When monoclinic AgSO4 (silver(II) sulfate) in C2/c, no. 15 is calculated with r²SCAN, the shear modulus is 14 GPa and the Young's modulus of elasticity is 35 GPa.
We ran r²SCAN on W3Te2Se4 in C2/m and found that its cell volume per atom is 25 Å3/atom.
When orthorhombic TiAlSi in Cmcm, no. 63 is calculated with r²SCAN, the formation energy is -0.5 eV/atom.
We ran the study of a defect (r2SCAN+rVV10, against HSE06's band edges) on an interstitial H atom (H_i) in trigonal YBiAsI3 in P3, no. 143 and found that its defect formation energy (DFE) with E_F at the center of the band gap, under defect-favoring growth conditions is 0.68 eV.
We ran r2SCAN+U on monoclinic Ca6Mn5TiO18 in P21/c, no. 14 and found that its D_calc is 4.51 g/cc and its formation energy ΔE_cp relative to the most competing phases is 7 meV/atom.
We ran HSE on rhombohedral Sr3(BO3)2 (strontium orthoborate) in R-3c, no. 167 and found that its calculated E_gap is 6.2 eV.
We ran derived from HSE06, and from the study of self-trapping (r2SCAN, with the carrier's self-interaction removed), with any spin-orbit correction on LiSrBiMoO6 in P21/m and found that its calculated bandgap with any SOC correction, minus the depth of the electron polaron level is 1.52 eV.
When monoclinic Fe3Se7 in P21/c, no. 14 (non-spin-polarized) is calculated with r2SCAN+rVV10, the D_calc is 6.95 g/cc, the cohesive energy (E_coh) is 3.65 eV/atom and the density of states at the Fermi energy is 0.097 per eV per atom.
We ran r²SCAN on a (11-216)-oriented surface of hexagonal SrO (strontium oxide) in P63/mmc, no. 194 (remark: on (1 1 −2 16), C next to Sr, H to O) and found that its adsorption energy ΔE_ads of CH4 dissociated into neighboring fragments, calculated with r2SCAN is -0.12 eV.
When MoBe12 in I4/mmm is calculated with r²SCAN, the D_calc is 3.11 g/cc, the formation energy ΔE_cp relative to the most competing phases is -25 meV/atom, the cohesive energy (E_coh) is 4.07 eV/atom and the density of states at the Fermi energy is 0.12 per eV per atom. As measured, it has a density of 3.03 g/cm³ (theoretical density).
We ran r²SCAN on orthorhombic LiCu2PS4 in Pmn21, no. 31 and found that its ε_∞ (r2SCAN) is 6.71.
When tetragonal Fe5Pt3 in P4/mmm, no. 123 is calculated with r²SCAN, the formation energy is -0.1 eV/atom.
We ran r²SCAN on a (111)-oriented surface of cubic double perovskite Ba2CaMoO6 and found that its E_surf is 1.1 J/m2.
We ran r2SCAN+rVV10 on monoclinic B2SO6 in P21/c, no. 14 and found that its formation energy ΔE_cp relative to the most competing phases is 39 meV/atom.
When orthorhombic ZnRuF7 in Imma, no. 74 is calculated with r²SCAN, the D_calc is 3.67 g/cc, the formation energy ΔE_cp relative to the most competing phases is -13 meV/atom and the cohesive energy (E_coh) is 3.68 eV/atom.
When a (0001)-oriented surface of rhombohedral SbSiTe3 in R-3, no. 148 is calculated with r2SCAN+D4, the valence band maximum below the vacuum level is 5.0 eV.